Computed values

At the PBEsol level, the band of the antisymmetric Hf-O stretch of O bonded to three Hf (mixed with the bend of OH bonded to three Hf; skeletal bend at Hf bonded to six O; the highest in wavenumber of 3 such; one mode per cell) at the reacting site after the step O-H* + HfCl4 → O-HfCl3* + HCl on hydroxylated (001) surface of monoclinic HfO2 with 7.6 bridging OH groups per nm² (1.1 nm² cell) (remark: not checked against measurements; the product may have lower forms) shows an integrated IR absorption intensity per cell, polarised along the surface normal of 78 km/mol. According to r²SCAN+rVV10, the band of the Hf-Cl stretch of Cl bonded to Hf (the higher in wavenumber of 2 such; one mode per cell) at the reacting site after the step HfCl4 → HfCl3* + Cl* on bare GaAs(110) (1.4 nm² cell) (remark: not checked against measurements; the product may have lower forms) has an integrated IR absorption intensity per cell, polarised along the surface normal of 28 km/mol. According to rev-vdW-DF2, the band of the rock of CH3 bonded to N (mixed with the antisymmetric N-C stretch of CH3 bonded to N; the 4th highest in wavenumber of 4 such; one mode per cell) at the reacting site before the step O-H* + O-SiMe2(NMe2)* → (O)2SiMe2* + HNMe2 (earlier: SiMe2(NMe2)2 binds at O-H and loses NMe2 as HNMe2) on a-SiO2 with 4.1 surface OH sites per nm² (1.5 nm² cell) (remark: not checked against measurements; one small patch, and a learned potential made the glass) has an integrated IR absorption intensity per cell, polarised along the surface normal of 6.6 km/mol. According to r²SCAN+rVV10, the band of the bend of OH bonded to Mo (mixed with the Mo-O stretch of O bonded to Al and Mo; one mode per cell) at the reacting site after the step O-MoF5* + H2O → O-MoF4(OH)* + HF (earlier: MoF6 binds at O-H and loses F as HF) on hydroxylated α-Al2O3(0001), with 15.3 bridging OH per nm² (1.4 nm² cell) (remark: not checked against measurements; the product may have lower forms) has an integrated IR absorption intensity per cell, polarised along the surface normal of 5.9 km/mol. According to PBEsol, the band of the bend of NH bonded to Al and N (one mode per cell) at the reacting site after the step N2H4(g) → N2H3* + H* (at two bonded surface atoms (bare Al and bare N)) on clean AlN(10-10) (1.2 nm² cell) (remark: not checked against measurements; the product may have lower forms; rough, from few k-points) has an in-plane IR intensity per cell (x + y) of 19 km/mol. At the rev-vdW-DF2 level, the band of the bend of NH bonded to Hf and Si (the higher in wavenumber of 2 such; one mode per cell) at the reacting site after the step N-H* + HfCl4 → N-HfCl3* + HCl on Si(100)-2×1 saturated with one NH2 and one H per dimer (NH2 groups aligned on one side of the row) (1.2 nm² cell) (remark: not checked against measurements; the product may have lower forms) shows an integrated IR absorption intensity per cell, polarised along the surface normal of 27 km/mol. According to r²SCAN+rVV10, the band of the bend of OH bonded to Ga (mixed with the wag of OH2 bonded to Ga; the higher in wavenumber of 2 such; 7 modes per cell) on GaN(0001) with OH and H2O coadsorbed in a 3:1 ratio and occupying all top-layer Ga sites (1.0 nm² cell) (remark: not checked against measurements; the slab has an unscreened polarization field) has an integrated IR absorption intensity per cell, polarised along the surface normal of 77 km/mol. At the PBEsol level, the band of the symmetric C-H stretch of CH3 bonded to C (3 modes per cell) at the reacting site after the step AsH2C(CH3)3(g) → AsHC(CH3)3* + H* (at two bonded surface atoms (bare Al and bare As)) on clean AlAs(110) (1.4 nm² cell) (remark: not checked against measurements; the product may have lower forms; rough, from few k-points) shows an in-plane IR intensity per cell (x + y) of 98 km/mol. According to PBEsol, the band of the Ru-O stretch of O bonded to Mo and Ru (one mode per cell) at the reacting site after the step MoO2Cl2 → MoOCl2* + O* on bare Ru(0001) (1.0 nm² cell) (remark: not checked against measurements; the product may have lower forms) has an integrated IR absorption intensity per cell, polarised along the surface normal of 3.9 km/mol. At the rev-vdW-DF2 level, the band of the bend of OH bonded to Sn (6 modes per cell) on hydroxylated rutile SnO2(110), with 4.7 terminal OH and 4.7 bridging OH per nm² (1.3 nm² cell) (remark: not checked against measurements) shows an integrated IR absorption intensity per cell, polarised along the surface normal of 140 km/mol. According to rev-vdW-DF2, the band of the rock of NH2 bonded to Si (mixed with the bend of OH bonded to Si; the lower in wavenumber of 2 such; one mode per cell) on amorphous Si2N2O with 1.7 NH2, 3.4 OH and 3.4 NH per nm² (1.2 nm² cell) (remark: not checked against measurements; one small patch, and a learned potential made the glass) has an integrated IR absorption intensity per cell, polarised along the surface normal of 25 km/mol. According to rev-vdW-DF2, the band of the C-C stretch of CH3 bonded to C (mixed with the N-C stretch of CH3 bonded to N; the higher in wavenumber of 2 such; one mode per cell) at the reacting site after the step O-H* + Hf(NEtMe)4 → O-Hf(NEtMe)3* + HNEtMe on Ge(100)-(2×1), with one OH and one H on each dimer, and every OH on the same side of the row (1.3 nm² cell) (remark: not checked against measurements; the product may have lower forms) has an integrated IR absorption intensity per cell, polarised along the surface normal of 2.0 km/mol. According to r²SCAN+rVV10, the band of the Si-N stretch of NH2 bonded to Si (mixed with the motion of the slab's own bonds; 4 modes per cell) at the reacting site before the step N-H* + MoF6 → N-MoF5* + HF on (0001) face of beta-Si3N4 carrying 6.0 NH2 sites and 6.0 NH sites per nm² (1.5 nm² cell) (remark: not checked against measurements) has an integrated IR absorption intensity per cell, polarised along the surface normal of 67 km/mol. At the r²SCAN+rVV10 level, the band of the bend of CH bonded to two C (the 5th highest in wavenumber of 8 such; 2 modes per cell) at the reacting site after the step aniline → NHPh* + H* (aniline dissociates at a bond to H) on bare Cu(111) (0.9 nm² cell) (remark: not checked against measurements; the product may have lower forms) shows an integrated IR absorption intensity per cell, polarised along the surface normal of 0.0 km/mol. According to r²SCAN+rVV10, the band of the bend of OH bonded to three In (the higher in wavenumber of 2 such; one mode per cell) at the reacting site after the step O-H* + HfCl4 → O-HfCl3* + HCl on hydroxylated bixbyite In2O3(111), with 3.4 bridging OH per nm² (1.8 nm² cell) (remark: not checked against measurements; the product may have lower forms) has an integrated IR absorption intensity per cell, polarised along the surface normal of 0.9 km/mol. According to PBEsol, the band of the Si-H stretch of SiH bonded to three C (3 modes per cell) at the reacting site after the step Si-H* + SiMe3(NMe2) → Si-SiMe3* + HNMe2 on 4H-SiC(0001), with one H on each top Si atom (1.0 nm² cell) (remark: not checked against measurements; the product may have lower forms) has an integrated IR absorption intensity per cell, polarised along the surface normal of 8.9 km/mol. According to rev-vdW-DF2, the band of the bend of SiH bonded to two Ge and Si (mixed with the bend of SiH bonded to three Ge; 5 modes per cell) on H-passivated Si0.5Ge0.5(100)-2×1 surface with one H atom per dimer atom (1.2 nm² cell) (remark: not checked against measurements; one random arrangement of the alloy) has an integrated IR absorption intensity per cell, polarised along the surface normal of 0.7 km/mol. At the PBEsol level, the band of the bend of OH bonded to Ga (the 2nd highest in wavenumber of 4 such; 2 modes per cell) on hydroxylated β-Ga2O3(010), with 5.8 terminal OH and 5.8 bridging OH per nm² (1.4 nm² cell) (remark: not checked against measurements; rough, from few k-points) shows an in-plane IR intensity per cell (x + y) of 150 km/mol.